First-principles data

Q: What does harmonic transition-state theory on rev-vdW-DF2 give for CH3C(ads) → CH2C(ads) + H(ads) on Si-terminated RhSi(011) (MnP type, axes b < a < c) (remark: this method missed its lab check on barriers)?
A: The log10 of the forward rate constant in s⁻¹ (200 °C) is 7.6, the log10 of the forward rate constant in s⁻¹ (300 °C) is 8.5, the log10 of the forward rate constant in s⁻¹ (400 °C) is 9.1 and the log10 of the backward rate constant in s⁻¹ (300 °C, per site at unit coverages) is 7.9.

Q: What does harmonic transition-state theory on RPBE//rev-vdW-DF2 give for the dissociation step *CHCN → *CH + *CN on the (110) facet of W?
A: The log10 of the forward rate constant in s⁻¹ (200 °C) is 9.8, the log10 of the forward rate constant in s⁻¹ (300 °C) is 10.4, the log10 of the forward rate constant in s⁻¹ (400 °C) is 10.8 and the log10 of the backward rate constant in s⁻¹ (300 °C, per site at unit coverages) is -1.7.

Q: What does harmonic transition-state theory on rev-vdW-DF2 give for MoBr4(ads) → MoBr3(ads) + Br(ads) on Mo(110) at a Br precoverage of 5.3 nm⁻² (1.12 nm² of surface per periodic cell) (remark: this method missed its lab check on clean surfaces' barriers; it may split as it lands; the barrier may be too high, as the path starts above the reactants' lowest state; no saddle, and the path may rise further)?
A: The log10 of the forward rate constant in s⁻¹ (200 °C) is 8.0, the log10 of the forward rate constant in s⁻¹ (300 °C) is 8.8 and the log10 of the forward rate constant in s⁻¹ (400 °C) is 9.4.

Q: What does harmonic transition-state theory on r²SCAN+rVV10//rev-vdW-DF2 give for the splitting of SiHN(CH3)2* into N(CH3)2* and SiH* on the NiSi2(111) surface with silicon as the outermost layer (remark: the same calculation in rev-vdW-DF2 missed its lab check on barriers)?
A: The log10 of the forward rate constant in s⁻¹ (200 °C) is 7.9, the log10 of the forward rate constant in s⁻¹ (300 °C) is 8.9, the log10 of the forward rate constant in s⁻¹ (400 °C) is 9.6 and the log10 of the backward rate constant in s⁻¹ (300 °C, per site at unit coverages) is 8.0.

Q: What does harmonic transition-state theory on RPBE//rev-vdW-DF2 give for CHC* → CH* + C* on Ru/Si-terminated RuSi(110) (CsCl structure) (remark: a much lower path may exist)?
A: The log10 of the forward rate constant in s⁻¹ (200 °C) is -5.6, the log10 of the forward rate constant in s⁻¹ (300 °C) is -2.5, the log10 of the forward rate constant in s⁻¹ (400 °C) is -0.2 and the log10 of the backward rate constant in s⁻¹ (300 °C, per site at unit coverages) is 4.8.

Task: estimate the harmonic transition-state theory on RPBE//rev-vdW-DF2 result for SiCl3N(CH3)2* dissociation to N(CH3)2* + SiCl3* on Si-terminated TiSi2 (C54) (111) (remark: only an estimate, as no saddle converged; the reactant is unbound in this method, so this means little).
Answer: log10 of the forward rate constant in s⁻¹ (200 °C) -5.3, log10 of the forward rate constant in s⁻¹ (300 °C) -2.3 and log10 of the forward rate constant in s⁻¹ (400 °C) -0.2

Task: estimate the harmonic transition-state theory on RPBE//rev-vdW-DF2 result for the reaction CH3OH* → CH2OH* + H* on Al/Ni-terminated NiAl(110).
Answer: log10 of the forward rate constant in s⁻¹ (200 °C) -3.9, log10 of the forward rate constant in s⁻¹ (300 °C) -1.2, log10 of the forward rate constant in s⁻¹ (400 °C) 0.7, log10 of the backward rate constant in s⁻¹ (300 °C, per site at unit coverages) 5.6 and log10 of the reaction probability per collision from the gas (300 °C) -15.7

Task: estimate the harmonic transition-state theory on optB88-vdW//rev-vdW-DF2 result for the reaction TaCp(CO)* → Ta(CO)* + (Cp)* on N-terminated ε-TaN(10-11) (remark: the same calculation in rev-vdW-DF2 missed its lab check on barriers; no saddle, and the path may rise further).
Answer: log10 of the forward rate constant in s⁻¹ (200 °C) -2.8, log10 of the forward rate constant in s⁻¹ (300 °C) -0.2, log10 of the forward rate constant in s⁻¹ (400 °C) 1.7 and log10 of the backward rate constant in s⁻¹ (300 °C, per site at unit coverages) 11.9

Task: estimate the harmonic transition-state theory on RPBE//rev-vdW-DF2 result for the reaction CHNCC* → CCNC* + H* on Al/Co-terminated CoAl(110) (remark: the program warned about an electronic state).
Answer: log10 of the forward rate constant in s⁻¹ (200 °C) 9.6, log10 of the forward rate constant in s⁻¹ (300 °C) 10.3, log10 of the forward rate constant in s⁻¹ (400 °C) 10.9 and log10 of the backward rate constant in s⁻¹ (300 °C, per site at unit coverages) 6.9

Task: estimate the harmonic transition-state theory on rev-vdW-DF2 result for CH3CH* + O* -> CH3C* + OH* on Ru (0001) (remark: this method missed its lab check on barriers).
Answer: log10 of the forward rate constant in s⁻¹ (200 °C, per site at unit coverages) -2.6, log10 of the forward rate constant in s⁻¹ (300 °C, per site at unit coverages) 0.3, log10 of the forward rate constant in s⁻¹ (400 °C, per site at unit coverages) 2.3 and log10 of the backward rate constant in s⁻¹ (300 °C, per site at unit coverages) -0.3

Q: What does harmonic transition-state theory on optB88-vdW//rev-vdW-DF2 give for the surface reaction Mo(NH)Cl(ads) → MoNCl(ads) + H(ads) on the Mo/N-terminated (001) plane of β-Mo2N (remark: the same calculation in rev-vdW-DF2 missed its lab check on barriers)?
A: The log10 of the forward rate constant in s⁻¹ (200 °C) is 2.5, the log10 of the forward rate constant in s⁻¹ (300 °C) is 4.3, the log10 of the forward rate constant in s⁻¹ (400 °C) is 5.6 and the log10 of the backward rate constant in s⁻¹ (300 °C, per site at unit coverages) is 3.8.

Q: What does harmonic transition-state theory on RPBE//rev-vdW-DF2 give for the reaction Ir(acac)(CO)2* → Ir(CO)2* + acac* on Ir(211) (acac: acetylacetonate) (remark: the barrier may be too low, as DFT didn't follow the whole path)?
A: The log10 of the forward rate constant in s⁻¹ (200 °C) is 13.0, the log10 of the forward rate constant in s⁻¹ (300 °C) is 13.1, the log10 of the forward rate constant in s⁻¹ (400 °C) is 13.1, the log10 of the backward rate constant in s⁻¹ (300 °C, per site at unit coverages) is 4.4 and the log10 of the reaction probability per collision from the gas (300 °C) is 0.0.